Simulation summary

- Be3ZnO3S (Pm): AM05 hole mass (harmonic mean over directions) 0.582 m_e
- Sr2LaTaO6 (Pmm2): GGA-PBEsol (remark: doubtful) hole mass (harmonic mean over directions) 2.715 m_e
- HgZnS2 (Cm), +3% uniaxial strain along [010]: GGA-PBEsol hole mass (harmonic mean over directions) 0.213 m_e, energy relative to the unstrained cell 3.627 meV/atom, uniaxial stress, positive in tension 1.767 GPa
- w-boron nitride (P63mc), +3% uniaxial strain along [0001]: non-SCC DFTB (tight binding) hole mass (harmonic mean over directions) 0.601 m_e, energy relative to the unstrained cell 10.81 meV/atom, uniaxial stress, positive in tension 16.91 GPa
- CdZn2Te3 (P3m1): GGA-PBEsol hole mass (harmonic mean over directions) 0.182 m_e
- W2MoS3Se3, 2D sheet: GFN1-xTB (tight binding) hole mass (harmonic mean over directions) 0.891 m_e
- ZrTiO4 (zirconium titanate) (P4/mmm): LDA (remark: doubtful) hole mass (harmonic mean over directions) 0.601 m_e
- Al3P2As (C2221): GGA-PBE hole mass (harmonic mean over directions) 0.315 m_e
- PbTi2SnO6 (P4/mmm), at 1.5 GPa: GGA-PBEsol hole mass (harmonic mean over directions) 0.384 m_e
- In4Ga4SSe7 (Pm), -1.2% uniaxial strain along [010]: PBE+D3(BJ) hole mass (harmonic mean over directions) 0.178 m_e, energy relative to the unstrained cell 0.886 meV/atom, uniaxial stress, positive in tension -0.841 GPa
- La2LuAlO6 (P4/mmm): GGA-PBEsol (remark: doubtful) hole mass (harmonic mean over directions) 0.814 m_e
- GeSi2O6 (C222): GGA-PBE (remark: doubtful) hole mass (harmonic mean over directions) 3.097 m_e
- Sb4S3Se3 (P21/m), -0.5% biaxial strain in the (001) plane: r2SCAN+D3(BJ) hole mass (harmonic mean over directions) 0.769 m_e, energy relative to the unstrained cell 0.366 meV/atom, mean in-plane stress, positive in tension -0.407 GPa
- InNO4 (P3221), -1% uniaxial strain along [11-20]: GGA-PBE (remark: doubtful) hole mass (harmonic mean over directions) 7.369 m_e
- Cd3In2SiO8 (Cm): r²SCAN hole mass (harmonic mean over directions) 2.067 m_e
- HfZr3S8 (P-4m2): GGA-PBEsol hole mass (harmonic mean over directions) 0.357 m_e